[PBEsol ΔSCF on r²SCAN+rVV10 geometries] adsorbate-free W(110), O atom (in C5MoO5; bonded to C; one of 3 alike) of reacted Mo(CO)6 (split into C5MoO5 (on W) and CO (on W)), areal coverage of 0.88 per square nanometer (remark: not checked against measurements; other products may be lower): O 1s binding energy plus the adsorbate-free surface's work function, minus the 1s binding energy of O bonded to C in gaseous hexacarbonylmolybdenum = -2.55 eV
[HSE06 (relaxed in HSE06)] V_O in amorphous Ga-Zn-O (Ga:Zn = 1:5 at. ratio), E_F − E_CBM = 0, Δμ = 0 with respect to ½O2 (remark: a learned potential made the glass; not checked against measurements): formation energy standard deviation among defect sites, charge +2 = 0.74 eV, formation energy standard deviation among defect sites, charge 0 = 0.30 eV
[PBE0-D3(BJ)//ωB97X-D3(BJ)] SiCl⁺ + OH + 2e⁻ channel in electron ionization of gas-phase SiCl(OH) (remark: not checked against measurements): thermodynamic threshold (T = 0 K) = 12.57 eV
[HSE06 ΔSCF on r²SCAN+rVV10 geometries] bare α-Al2O3(0001), surface O atom (bonded to 5 Al; 2.2 Å below the adsorbate-free surface's top heavy atom; one of 2 alike) beside reacted AlHMe2 (split into CH3Al (on O), H (on Al) and CH3 (on Al)), coverage 0.73 per nm² (remark: its lab check passed, but had no case like this; other products may be lower): E_B(O 1s) (adsorbate-free surface E_vac = 0, calibrated to one experimental line) = 535.62 eV, ΔE_B(O 1s) relative to the substrate line = 0.38 eV
[r²SCAN on r²SCAN+rVV10 geometries] slab model of the orthorhombic Pbcn ZrO2 (111) surface (free-standing, 5 cation layers), orientation given for a 5.0 × 5.6 × 5.2 Å bulk cell, each surface carrying 4 adsorbed H2O per 48 Å² (remark: not checked against measurements; the Pbcn crystal isn't quite a minimum; some molecules are loosely bound and turn easily; sensitive to the arrangement of H): absolute vacuum-level difference between the two surfaces = 0.00 eV
[r²SCAN + T-matrix and Boltzmann transport] zinc-blende silicon carbide, Ba at the Si position (Ba_Si), defect conc. 1E20/cm3, q = +2, 4 unpaired e⁻, excl. free-carrier scattering (remark: this method missed its lab check on dopants that give free carriers; leaves out scattering by the defect's spin or reorientation): average phonon-defect relaxation rate 1/τ at 2 THz, mass mismatch only = 1.4 ns⁻¹, average phonon-defect relaxation rate 1/τ at 3 THz, mass mismatch only = 12 ns⁻¹, average phonon-defect relaxation rate 1/τ at 4 THz, mass mismatch only = 110 ns⁻¹, average phonon-defect relaxation rate 1/τ at 6 THz, mass mismatch only = 240 ns⁻¹, average phonon-defect relaxation rate 1/τ at 8 THz, mass mismatch only = 75 ns⁻¹, average phonon-defect relaxation rate 1/τ at 12 THz, mass mismatch only = 60 ns⁻¹
[scalar-relativistic PBE0] an isolated pair of neutral K and Zn atoms, lowest electronic state found, head-on collision, by centre-of-mass energy (remark: not checked against measurements): minimum interatomic separation R_min in a collision at 1 eV = 2.481 Å, minimum interatomic separation R_min in a collision at 3 eV = 2.068 Å, minimum interatomic separation R_min in a collision at 10 eV = 1.600 Å, minimum interatomic separation R_min in a collision at 30 eV = 1.270 Å, minimum interatomic separation R_min in a collision at 100 eV = 0.962 Å, minimum interatomic separation R_min in a collision at 300 eV = 0.717 Å
[ωB97M-V/C-PCM//B3LYP-D4] aqueous cleavage of the Si-O bond of SiH3-OSiH3 (a cluster model of hydrogen silsesquioxane) by water (helped by H3PO4), 3 added explicit waters, c(etchant) = 1 mol/L, associative path instead of the lowest path located (remark: this method missed its lab check): Gibbs free energy of activation ΔG‡ at 25 °C for the greatest climb from the reactants or any previously reached minimum = 83.0 kJ/mol
[B2GP-PLYP-D3(BJ)//ωB97X-D3(BJ)] gas-phase dissociative electron attachment e⁻ + YCl2(OEt) → YCl(OEt) + Cl⁻ (remark: not checked against measurements): thermodynamic threshold (T = 0 K) = 1.73 eV
[RPBE//rev-vdW-DF2] SiH2CH3 adsorbed on Si-terminated CoSi2(111) (remark: the same calculation in rev-vdW-DF2 missed its lab check): E_form (ref. CH4(g), SiH4(g), H2(g)) = 0.01 eV
[PBEsol ΔSCF on r²SCAN+rVV10 geometries] OH- and H-passivated Si(100)-2×1 (one of each per dimer, OH lining one side of the row and H the other), C atom (bonded to 3 H and In; one of 3 alike) of intact adsorbed InMe3, areal coverage of 0.85 per square nanometer (remark: its lab check passed, but had no case like this): E_B(C 1s) (adsorbate-free surface E_vac = 0, calibrated to one experimental line) = 287.58 eV
[r²SCAN+rVV10] monoclinic (P21/c) ZrO2 where La occupies 12.5% of the cation sites and F occupies 6.25% of the anion sites, fully relaxed, single Zr28La4O60F4 SQS: mean net Bader charge of La = 2.17 e, mean net Bader charge of Zr = 2.68 e, mean net Bader charge of O = -1.34 e, mean net Bader charge of F = -0.81 e
[PBEsol on rescaled r²SCAN geometries] additional F atom in a-Ti42Si8N50, in one cell, at the highest saddle of the easiest endless path, with nearby atoms Si 1.71, Ti 2.23, Ti 2.40, Ti 2.42 Å away, without zero-point energy (remark: not checked against measurements; for H in metallic glasses such barriers are mostly above the measured ones; a learned potential made the glass): permeation activation energy E_P per atom with respect to F2 gas = -2.24 eV
[CCSD(T)//ωB97X-D3(BJ)] gas-phase dissociative electron attachment e⁻ + PhCOOH → C7H5O2⁻ (SMILES [O]C(=O)c1ccccc1) + H, parent molecule: benzoic acid (remark: not checked against measurements): thermodynamic threshold (T = 0 K) = 1.07 eV
[ωB97M-V//ωB97X-D3(BJ)] the gas-phase ion-pair formation e⁻ + AlFI → AlF⁺ + I⁻ + e⁻ (remark: not checked against measurements): thermodynamic threshold (T = 0 K) = 8.04 eV
[PBEsol ΔSCF on r²SCAN+rVV10 geometries] adsorbate-free Ru(0001), surface Ru atom (bonded to 9 Ru, and to O and C of the adsorbate; level with the adsorbate-free surface's top heavy atom; one of 2 alike) beside reacted tricarbonyl(1,3-cyclohexadiene)ruthenium (split into C8H8O2Ru (on Ru) and CO (on Ru)), areal coverage of 0.99 per square nanometer (remark: its lab check passed, but had no case like this; other products may be lower): Ru 3d5/2 core-level binding energy relative to E_F (calibrated against one experimental peak) = 279.84 eV, ΔE_B(Ru 3d5/2) relative to the substrate line = -0.15 eV
[r²SCAN+rVV10//rev-vdW-DF2] reaction Ni(iPr-amd)2* → Ni(CH3CH(CH3)NC(CH2)NCH(CH3)CH3)(iPr-amd)* + H* on Si-terminated NiSi2(111), iPr-amd: N,N'-diisopropylacetamidinate (remark: this method puts whole depositions too far uphill): ΔE of reaction with adsorbates at infinite separation = -0.71 eV
[rev-vdW-DF2//r²SCAN+rVV10] bare GaN(0001)-2×2 surface with Ga adatoms, reaction N2H4(g) → NH2* + NH2* (dissociative adsorption; NH2 goes to the Ga rest atom and NH2 to the Ga adatom) at an adatom and the nearest rest atom (bare Ga and bare Ga), slab model with a 1.05 nm² lateral cell (remark: r2SCAN+rVV10 missed its lab check on barriers): surface reaction barrier from the adsorbed reactant, E_act = 1.09 eV, energy of the transition state above the separated reactants = -0.54 eV, activation energy of the reverse reaction = 2.93 eV
[LAK on r²SCAN geometries] InGaZnO4 (amorphous, quench rate = 270 K/ps), O atom (bonded to 2 Ga and 1 Zn; 1.57 Å from the defect) at interstitial H (charge -1; as a hydroxyl; nearest metals Ga at 2.3 Å, Ga at 2.6 Å, In at 2.9 Å, Ga at 2.9 Å and Zn at 3.0 Å) (remark: such values missed their lab check; a learned potential made the glass; metals trap two of the electrons, and in HSE06 such forms are almost never as stable as charge +1; includes a lasting rearrangement of the glass): nuclear quadrupole coupling constant C_Q of ¹⁷O = -2.18 MHz
[HSE06 on r²SCAN geometries] amorphous In-Ga-Zn oxide (In:Ga:Zn = 2:1:1), O atom (bonded to 3 In and 1 Ga; 2.66 Å from the defect) at interstitial H (charge -1; as a hydroxyl; nearest metals Ga at 2.4 Å, In at 2.7 Å, In at 2.9 Å, Zn at 2.9 Å and In at 3.1 Å) (remark: such values missed their lab check; a learned potential made the glass; the structure isn't a minimum in HSE06; it may ionize in a larger cell; metals trap two of the electrons, and in HSE06 such forms are almost never as stable as charge +1; includes a lasting rearrangement of the glass): nuclear quadrupole coupling constant C_Q of ¹⁷O = -2.81 MHz
[r2SCAN meta-GGA] aluminum arsenide (#216), slip by 1/6[11-2] on the (111) plane, glide set, n-type, free carriers 10×10²⁰ /cm³ (remark: not checked against measurements): γ_us (normal relaxation only) = 1321 mJ/m², fractional slip displacement at the energy maximum, relaxed only along the plane normal = 0.5, peak restoring shear stress from the GSFE curve, normal-only relaxation = 18.53 GPa, GSFE at full slip (normal relaxation only) = 55.0 mJ/m²
[DFT-LDA] 3-layer stack of InSe in AbbA BaaB AbbA stacking, stacking sequence read from the bottom up, capital letters denote anions (remark: not checked against measurements): lattice constant a (taken from the isolated layer and kept fixed) = 3.951 Å, potential step (top vacuum minus bottom vacuum) = 0.0 mV, P_2D (out of plane, positive upward) = 0.000 pC/m
[rev-vdW-DF2 on r²SCAN+rVV10 geometries] organosilicate glass (SiCOH) in porous form (methyl:Si = 2:3, cell formula Si27C18O45H54), one Xe atom, at the minimum-energy site of one simulation cell, centre 3.23 Å from the closest atom of the guest-free glass, closest contact Xe···H = 3.27 Å (remark: not checked against measurements; the glass is a bond-switching model): insertion energy (from the gas phase, negative when bound) = -0.25 eV
[r²SCAN+rVV10] SiOCH, modeled as methylated amorphous SiO2 with 2.8 Si-CH3 and 1.4 OH per nm², reaction O-H* + MoO2Cl2 → O-MoO2Cl* + HCl at a full inhibitor layer of acetylacetone (enol) (bound by Hacac + OH* → C5H7O2* + H2O; 0.7 per nm²), 1.45 nm² of surface per supercell (remark: one patch of a glass that a learned potential made; the slab may have a lower form): Bader atomic charge of the O atom taking part in the reaction, at the transition state = -1.41 e, Bader atomic charge of the H atom taking part in the reaction, at the transition state = 0.47 e, Bader atomic charge of the Mo atom taking part in the reaction, at the transition state = 2.54 e, Bader atomic charge of the Cl atom taking part in the reaction, at the transition state = -0.46 e